Simulation summary

Task: estimate the DFT-r2SCAN result for an isolated Cu impurity in Ta1 W3 (Cmcm).
Answer: binding energy of Cu with a vacancy 0.63 eV